Mg2ZnO3 [P-3m1, No. 164], cell parameters taken from Mg2CdO3 by MVS => theoretical band gap E_g 3.3 eV
Si2C3 [C2/m, No. 12] by LC-ωPBE => theoretical band gap E_g 7.2 eV
Pd3Au3Cu3InSn2 [P-1, No. 2] by DFT-HSE06 => theoretical band gap E_g 0.0 eV
YScTi [I4mm, No. 107] by DFT-HSE06 => theoretical band gap E_g 0.0 eV
In4PN3 [P-43m] by DFT-HSE06 => theoretical band gap E_g 0.0 eV
MgIn2SnN4 [I-42m, No. 121], cell parameters taken from MgGa2SnN4 by HSE12s => theoretical band gap E_g 2.1 eV
CoNi2 [Fmmm, No. 69] by WC => theoretical band gap E_g 0.0 eV
ZrAuCl6 [P-1, No. 2] by DFT (LDA) => theoretical band gap E_g 0.0 eV
KSrAs [F-43m, No. 216] by QSGW => theoretical band gap E_g 2.3 eV
Heusler MnFe2Ge by DFT-HSE06 => theoretical band gap E_g 0.0 eV
Ba2GeO4 [I4/mmm] by RS-DDH => theoretical band gap E_g 4.8 eV
ordered Sc0.25In0.75N [P-43m, No. 215] by DFT-HSE06 => theoretical band gap E_g 2.1 eV
GaAl2NP2 [P3m1], -1% biaxial strain in the (0001) plane by DFT-HSE06 (remark: doubtful: the cell may not be fully relaxed) => theoretical band gap E_g 0.8 eV
Cd2MgHg2ZnS6 [Cm, No. 8] by LC-ωPBE => theoretical band gap E_g 6.8 eV
ordered WSe1.5Te0.5 [P3m1, No. 156], -1.5% isotropic strain within the (0001) plane by GW (G₀W₀@PBEsol) => theoretical band gap E_g 1.2 eV
Rh2Fe3 [I4/mmm, No. 139] by DFT (LDA) => theoretical band gap E_g 0.0 eV
Be4S3O [P-43m], on the lattice of Be4Se3O by N12-SX => theoretical band gap E_g 3.8 eV
ordered Sc0.25Ga0.25Al0.5N [P2/m, No. 10], cell parameters taken from ScInAl2N4 by DFT-r2SCAN => theoretical band gap E_g 1.6 eV
Co7In [Fm-3m] by HSEsol => theoretical band gap E_g 0.0 eV
TiCuB [P-3m1], on the lattice of TiAuB by DFT-HSE06 => theoretical band gap E_g 0.0 eV
ordered YAl0.5In0.5Br4 [P-1, No. 2] by GW (G₀W₀@r2SCAN) => theoretical band gap E_g 3.4 eV
KPbIrH6 [P3m1, No. 156] by DD-r2SCANH => theoretical band gap E_g 3.4 eV
AgNaCu2Se2 [P-3m1, No. 164] by LAK => theoretical band gap E_g 0.2 eV
Rh2GaGe [Fm-3m, No. 225], cell parameters taken from Co2GaGe by DFT-HSE06 => theoretical band gap E_g 0.0 eV